[r2SCAN] OsRe gate on a-HfSiO4 (remark: a learned potential made the glass; this method failed a lab check: effective work function on HfO₂): effective work function (EWF) = 4.61 eV
[r2SCAN+rVV10] SrPd5(10-10) (P6/mmm)/Cu2ZnSiTe4(001) (I-42m) (remark: this method failed a lab check: work of separation): interface separation energy = 2.08 J m-2
[r2SCAN with HSE06 band edges] Ca on SiGe(001): E_c − E_F at the interface = 0.238 eV, E_F − E_v at the interface = 0.797 eV
[r2SCAN+rVV10] scandium monogermanide (010) (Cmcm)/ScPtSb(110) (F-43m), fit 2: minimum interfacial distance = 2.74 Å, dipole-induced potential shift at the interface = -1.35 eV
[r2SCAN+rVV10] aluminum antimonide (100) (F-43m)/strontium disulfide (112) (I4/mcm), fit 2: interface separation energy = 0.683 J m-2, minimum interfacial distance = 2.35 Å, dipole-induced potential shift at the interface = 1.68 eV
[r2SCAN+rVV10] interface between sodium(110) and yttrium orthoaluminate (100): equilibrium interface separation d_eq = 1.94 Å
[HSE06 with spin-orbit coupling where it matters, at 300 K] ordered Mg0.5Zn0.5S [#115]: m*_DOS,e (HSE06) = 0.23 mₑ
[r2SCAN+rVV10 with HSE06 band edges] film of silver indium selenide (110) (I-42d) on Ga4GeO8(001) (C2/m): valence band offset ΔE_v (positive if lower in the substrate) = 2.61 eV, conduction band offset ΔE_c (positive if lower in the substrate) = -0.758 eV
[r2SCAN+rVV10] platinum(111) (Fm-3m)/silver subfluoride (01-11) (P-3m1): interface separation energy = 2.09 J m-2, minimum interfacial distance = 2.56 Å, CPD = 1.10 eV
[r2SCAN+rVV10 with HSE06 band edges] zinc oxide (10-10) (P63mc) with a VNi3(101) (I4/mmm) overlayer (remark: this method failed a lab check: a barrier's change between two metals on one substrate): E_c − E_F at the interface = -0.443 eV, E_F − E_v at the interface = 2.96 eV
[r2SCAN+rVV10] platinum(100) (Fm-3m)/Hf2N2S(01-11) (P-3m1), fit 3 (remark: this method failed a lab check: work of separation): interface separation energy = 2.45 J m-2
[r2SCAN+rVV10] cadmium diphosphide (100) (Pna21)/dicalcium silicide (001) (Pnma): interface separation energy = 1.18 J m-2, minimum interfacial distance = 2.37 Å, dipole-induced potential shift at the interface = 1.26 eV
[r2SCAN+rVV10 with HSE06 band edges] film of scandium oxysulfide (0001) (P63/mmc) on alumina(0001) (R-3c): valence band offset ΔE_v (positive if lower in the substrate) = 0.875 eV, conduction band offset ΔE_c (positive if lower in the substrate) = -4.08 eV
[r2SCAN+rVV10 with HSE06 band edges] lithium phosphide (0001) (P63/mmc) with a carbon(0001) (P63/mmc) overlayer (remark: this method failed a lab check: a barrier's change between two metals on one substrate): E_c − E_F at the interface = 1.02 eV, E_F − E_v at the interface = 0.262 eV
[HSE06] GeSi7 [R3m]: calculated smallest valence-to-conduction band separation at the same k-point = 1.99 eV, calculated band gap including spin-orbit coupling = 1.04 eV
[r2SCAN+rVV10] ditungsten boride (001) (I4/mcm)/Ba2ZrS4(001) (I4/mmm): minimum interfacial distance = 2.44 Å, dipole-induced potential shift at the interface = 2.98 eV
[r2SCAN+rVV10 with HSE06 band edges] film of strontium hydride (001) (Pnma) on tungsten diselenide (0001) (P63/mmc): valence band offset ΔE_v (positive if lower in the substrate) = 0.0312 eV, conduction band offset ΔE_c (positive if lower in the substrate) = 2.83 eV
[r2SCAN+rVV10 with HSE06 band edges] titanium(0001)–1L-WSSe (S side down) interface (remark: the sheet didn't stay whole; this method failed a lab check: a barrier's change between two contacts, against spectra): E_c − E_F at the interface = 0.744 eV, E_F − E_v at the interface = 1.19 eV
[r2SCAN+rVV10 with HSE06 band edges] barium tritelluride (100) (P-421m) with a ruthenium aluminide (100) (Pm-3m) overlayer (remark: this method failed a lab check: a barrier's change between two metals on one substrate): E_c − E_F at the interface = 0.857 eV, E_F − E_v at the interface = 0.525 eV
[r2SCAN+rVV10] gallium selenide/tin diselenide van der Waals heterostructure: interlayer binding energy per unit area = 12.3 meV/Å^2, interface spacing = 3.58 Å, interface dipole (ID) = -0.0467 eV
[r2SCAN] In3Zr gate on a-HfO2 (remark: a learned potential made the glass): Φ_m,vac (separated metal slab) = 3.87 eV, W_sep (unrelaxed) = 1.07 J m-2
[r2SCAN+rVV10 with HSE06 band edges] film of zirconium triselenide (001) (P21/m) on alumina(100) (C2/m): valence band offset ΔE_v (positive if lower in the substrate) = 1.95 eV, conduction band offset ΔE_c (positive if lower in the substrate) = -3.74 eV
[r2SCAN+rVV10 with HSE06 band edges] Bi2OS2(001) (P4/nmm) with a dirhodium phosphide (100) (Fm-3m) overlayer (remark: this method failed a lab check: a barrier's change between two metals on one substrate): E_F − E_v at the interface = 1.63 eV
[r2SCAN] ZrAuGa (20-23) [#187]: specific surface energy = 1.73 J m-2